Simulation summary

Cu3BrCl3 (P63/m) by r2SCAN+U+rVV10 -> Cu-3d N(E_F) per eV per Cu atom 0.87, Br-4p N(E_F) per eV per Br atom 0.87, Cl-3p N(E_F) per eV per Cl atom 0.52
BaLa5Te8 (I-4) by r2SCAN+rVV10 -> Ba-5d N(E_F) per eV per Ba atom 0.38, La-5d N(E_F) per eV per La atom 1.11, La-4f N(E_F) per eV per La atom 0.35, Te-5s N(E_F) per eV per Te atom 0.012, Te-5p N(E_F) per eV per Te atom 0.067
BaAu4 (I4/mmm) by r2SCAN meta-GGA -> Ba-5d N(E_F) per eV per Ba atom 0.19, Au-5d N(E_F) per eV per Au atom 0.042
Ca2Co3Rh2B4 (Fmmm) by r2SCAN meta-GGA -> Ca-3d N(E_F) per eV per Ca atom 0.13, Co-3d N(E_F) per eV per Co atom 0.61, Rh-4d N(E_F) per eV per Rh atom 0.42, B-2p N(E_F) per eV per B atom 0.25
Ba2PdAu3Sb4 (P-4m2) by r2SCAN+rVV10 -> Ba-5d N(E_F) per eV per Ba atom 0.31, Pd-4d N(E_F) per eV per Pd atom 0.40, Au-5d N(E_F) per eV per Au atom 0.13, Sb-5s N(E_F) per eV per Sb atom 0.040, Sb-5p N(E_F) per eV per Sb atom 0.52
ScPdCu (Cmcm) by r2SCAN meta-GGA -> Sc-3d N(E_F) per eV per Sc atom 0.93, Pd-4d N(E_F) per eV per Pd atom 0.11, Cu-3d N(E_F) per eV per Cu atom 0.19
TiV3Al2 (P4/nmm) by r2SCAN meta-GGA -> Ti-3d N(E_F) per eV per Ti atom 0.48, V-3d N(E_F) per eV per V atom 0.71, Al-3p N(E_F) per eV per Al atom 0.13
LaMgTl (P-62m) by r2SCAN meta-GGA -> La-5d N(E_F) per eV per La atom 0.14, La-4f N(E_F) per eV per La atom 0.016, Tl-6s N(E_F) per eV per Tl atom 0.001, Tl-6p N(E_F) per eV per Tl atom 0.059
Y7Ag3 (P63mc) by r2SCAN meta-GGA -> Y-4d N(E_F) per eV per Y atom 0.98, Ag-4d N(E_F) per eV per Ag atom 0.035
Mo3Zn3C (Fd-3m) by r2SCAN meta-GGA -> Mo-4d N(E_F) per eV per Mo atom 0.22, Zn-3d N(E_F) per eV per Zn atom 0.005, C-2p N(E_F) per eV per C atom 0.028
ZrPdAl2 (P4/mmm) by r2SCAN meta-GGA -> Zr-4d N(E_F) per eV per Zr atom 0.63, Pd-4d N(E_F) per eV per Pd atom 0.13, Al-3p N(E_F) per eV per Al atom 0.18
NiAgBi2 (P-3m1) by r2SCAN meta-GGA -> Ni-3d N(E_F) per eV per Ni atom 0.40, Ag-4d N(E_F) per eV per Ag atom 0.046, Bi-6s N(E_F) per eV per Bi atom 0.032, Bi-6p N(E_F) per eV per Bi atom 0.39